{"compound": "Mo2WN3", "space_group": "P-6m2, No. 187", "system": "+2% biaxial strain parallel to (11-20), zero out-of-plane strain", "method": "DFT-PBEsol", "density of states N(E) averaged over approximately EF ± 0.4 eV [states/eV per atom]": 0.489, "energy difference ΔE with respect to the unstrained lattice [meV/atom]": 22.33, "⟨σ∥⟩ (tension positive) [GPa]": 17.55}